First-principles data

compound, symmetry, case, method, remark, result, experiment
WVS3Se, P3m1, "Sb substituting for V, 1 in 4", DFT-LDA, -, density of states within about 0.4 eV of the Fermi level 0.365 states/eV per atom, -
Hf-Nb-Al compound HfNbAl6, "C2/m, monoclinic", "neutral point defect Nb(Hf), supercell size: 48 atoms", r2SCAN meta-GGA, -, density of states within about 0.4 eV of the Fermi level 0.233 states/eV per atom, -
titanium nitride, "I4/mmm, tetragonal", -, GGA-PBEsol, -, "density of states within about 0.4 eV of the Fermi level 0.404 states/eV per atom; Drude plasma energy (mean over directions) 7.885 eV; Drude plasma energy (in the basal plane) 7.891 eV; Drude plasma energy (along c) 7.875 eV; resistivity times mean free path, ρλ (mean over directions) 5.996 10⁻¹⁶ Ω m²; resistivity times mean free path, ρλ (in the basal plane) 5.982 10⁻¹⁶ Ω m²", TiN (Fm-3m): plasma energy = 7 eV
SnSi3Ge4, R3m, -, GFN1-xTB (tight binding), -, density of states within about 0.4 eV of the Fermi level 0.086 states/eV per atom, -
Hf-Zr-Au-Ga compound HfZrAuGa3, "R3m, rhombohedral", "point defect Sn(Ga), 1 of 12 replaced", GGA-PBE, -, density of states within about 0.4 eV of the Fermi level 0.561 states/eV per atom, -
niobium, "Im-3m, cubic", "point defect Zr(Nb), 1 of 32 replaced", DFT-LDA, doubtful, density of states within about 0.4 eV of the Fermi level 1.327 states/eV per atom, -
Si1 Sn1, "R-3m, rhombohedral", "point defect Al(Sn), 12.5% Al-doped", GGA-PBE, doubtful, density of states within about 0.4 eV of the Fermi level 0.192 states/eV per atom, -
W-Mo compound W3Mo, "R-3m, rhombohedral", +1% biaxial strain in the (0001) plane ({111} of the parent cubic lattice), GGA-PBE, doubtful, density of states within about 0.4 eV of the Fermi level 0.522 states/eV per atom, -
RuNiAl2, Fm-3m, -, GGA-PBEsol, -, density of states within about 0.4 eV of the Fermi level 0.362 states/eV per atom, -
MnTe, P63/mmc, -, GGA-PBEsol, -, density of states within about 0.4 eV of the Fermi level 1.180 states/eV per atom; spin polarisation near the Fermi level -34.63 %; largest spin moment on one atom 1.984 μB, "MnTe (NiAs type, P63/mmc): ordered moment = 5 μB (for Mn)"
Fe-Co compound FeCo5, "P-6m2, hexagonal", "point defect Ni(Co) (site 3 of 3), 2.22% Ni-doped", GGA-PBEsol, -, density of states within about 0.4 eV of the Fermi level 1.195 states/eV per atom; spin polarisation near the Fermi level -27.98 %; net spin moment of the cell 89.91 μB; largest spin moment on one atom 2.145 μB, -
Ba-Sr compound Ba3Sr, "Fm-3m, cubic", "neutral point defect Va(Sr), supercell size: 32 atoms", GGA-PBE, -, density of states within about 0.4 eV of the Fermi level 1.191 states/eV per atom, -
GeSi3C3Sn, Cm, -, GGA-PBE, -, density of states within about 0.4 eV of the Fermi level 0.117 states/eV per atom, -
Ge2 Si1 Sn3, "Imm2, orthorhombic", "point defect As(Ge) (next to 2 Ge and 2 Sn), 10% As-doped", vdW-DF-cx, -, density of states within about 0.4 eV of the Fermi level 0.157 states/eV per atom, -
WMoC2, Pmm2, -, GGA-PBE, -, density of states within about 0.4 eV of the Fermi level 0.194 states/eV per atom, -
niobium tungsten aluminum carbide NbWAlC, "P-6m2, hexagonal", -, r2SCAN meta-GGA, -, density of states within about 0.4 eV of the Fermi level 0.419 states/eV per atom, -